Computed values

Formula, Case, Functional, Remark, net growth per cycle (GPC) of Co at 300 °C [atoms/nm²], net growth per cycle (GPC) of Si at 300 °C [atoms/nm²]
"thermally activated (plasma-free) ALD of CoSi on CoSi(100) exposing both Co and Si, exposures in the order CoCl2, SiHCl3, H2", "doses: 10 Pa for 2 s then 100 Pa for 10 s then 100 Pa for 10 s, with 5 s purges", a mean-field microkinetic model on RPBE//rev-vdW-DF2 (worse than guessing on published processes), this model missed its lab check; growth from the precursor alone may be false; some by-products' volatility is assumed; self-limited growth; the amount may depend on the film's assumed reach, 3.6, 3.0